Computed values

Calculations on Ag2MnCr2Se6 [C2/m] with r2SCAN yield an elastic constant C44 of 4.3 GPa, an elastic constant C55 of 7.0 GPa, an elastic constant C66 of 37.2 GPa, an elastic constant C15 of 12.2 GPa, an elastic constant C25 of 9.6 GPa and an elastic constant C35 of 22.3 GPa.
Calculations on HfMo2Fe9 [R-3m] with r2SCAN yield an elastic constant C11 of 329 GPa, an elastic constant C12 of 121 GPa, an elastic constant C13 of 107 GPa, an elastic constant C33 of 327 GPa, an elastic constant C44 of 87.1 GPa and an elastic constant C14 of 6.0 GPa.
Calculations on TiAl3C3 [P63/mmc] with r2SCAN yield an elastic constant C11 of 399 GPa, an elastic constant C12 of 136 GPa, an elastic constant C13 of 87.9 GPa, an elastic constant C33 of 333 GPa and an elastic constant C44 of 166 GPa.
With r2SCAN, we obtain for V6RhPt [Pm-3] an elastic constant C11 of 431 GPa, an elastic constant C12 of 137 GPa and an elastic constant C44 of 91.9 GPa.